{"compound": "ErFeB4", "space_group": "Pbam", "method": "r²SCAN", "remark": "4f moments left out", "volume dependence of the magnetic moment, ∂ln m/∂ln V": 2.88, "bulk modulus [GPa]": 202}